DFT results

LuNiAl4 in #63, DFT-r2SCAN optimised structure, a_0 < c_0 < b_0 by PBEsol + Boltzmann transport with a constant mean free path (remark: the same calculation in r2SCAN missed its lab check; so anisotropic that a polycrystal's value can lie far from the mean) => 1/(e·abs(mean R_H)) at 295 K 2.71 ×10²² cm⁻³, Hall mobility per nanometre of carrier mean free path (T = 295 K) 1.40 cm²/Vs
Pd2Zn in #62, r2SCAN-relaxed structure, b < a < c by r2SCAN+SOC + Boltzmann transport with a constant mean free path (remark: the same calculation in r2SCAN missed its lab check) => 1/(e·abs(mean R_H)) at 295 K 3.34 ×10²² cm⁻³, Hall mobility per nanometre of carrier mean free path (T = 295 K) 1.08 cm²/Vs
LiPt3B in #189, r²SCAN geometry by PBEsol + Boltzmann transport with a constant mean free path (remark: the same calculation in r2SCAN missed its lab check; so anisotropic that a polycrystal's value can lie far from the mean) => 1/(e·abs(mean R_H)) at 295 K 24.8 ×10²² cm⁻³, Hall mobility per nanometre of carrier mean free path (T = 295 K) 0.195 cm²/Vs
L12 NbRh3, r²SCAN geometry by PBEsol + Boltzmann transport with a constant mean free path (remark: the same calculation in r2SCAN missed its lab check) => 1/(e·abs(mean R_H)) at 295 K 6.54 ×10²² cm⁻³, Hall mobility per nanometre of carrier mean free path (T = 295 K) 1.03 cm²/Vs
ZrCu2Zn in #225, r²SCAN geometry by r2SCAN+SOC + Boltzmann transport with a constant mean free path (remark: the same calculation in r2SCAN missed its lab check) => 1/(e·abs(mean R_H)) at 295 K 1.81 ×10²² cm⁻³, Hall mobility per nanometre of carrier mean free path (T = 295 K) 2.28 cm²/Vs
Nb5Ge3 in #140, r²SCAN geometry by LAK + Boltzmann transport with a constant mean free path (remark: the same calculation in r2SCAN missed its lab check) => 1/(e·abs(mean R_H)) at 295 K 2.07 ×10²² cm⁻³, Hall mobility per nanometre of carrier mean free path (T = 295 K) 1.31 cm²/Vs
SrCu4As2 in R-3m, r2SCAN structure by r2SCAN + Boltzmann transport with a constant mean free path (remark: this method missed its lab check) => 1/(e·abs(mean R_H)) at 295 K 1.11 ×10²² cm⁻³, Hall mobility per nanometre of carrier mean free path (T = 295 K) 1.74 cm²/Vs
MgHg2 in I4/mmm, r2SCAN structure by HSE06 + Boltzmann transport with a constant mean free path (remark: the same calculation in r2SCAN missed its lab check) => 1/(e·abs(mean R_H)) at 295 K 15.2 ×10²² cm⁻³, Hall mobility per nanometre of carrier mean free path (T = 295 K) 0.321 cm²/Vs